Computed values

crystal  symmetry  system  functional  remark  E_surf [J m⁻²]
WMo2O6(001) surface  P42/mnm  12.1 Å thick film  r2SCAN+rVV10  -  1.66
LaRhGe(110) surface  I41md  4.6 Å thick film  BEEF-vdW  doubtful: it includes the strain energy of another functional's geometry  1.02
HfNiGe(010) surface  Pnma  7.7 Å thick film  PBEsol  -  2.42
MgAg3ZnGa  P21/m  (100) surface, 22.2 Å film  HSE06  doubtful: it includes the strain energy of another functional's geometry  0.94
Ti3MoIr  Cmcm  (001) surface, 6.6 Å film  r²SCAN  -  2.39
Nb2GaN(11-20) surface  P63/mmc  7.8 Å thick film  optPBE-vdW  doubtful: it includes the strain energy of another functional's geometry  1.98
ZrPdIn2(010) surface  Cmcm  10.4 Å thick film  r2SCAN+rVV10  -  1.38
InAl3N2P2(11-20) surface  P3m1  7.0 Å thick film  PBEsol  -  0.22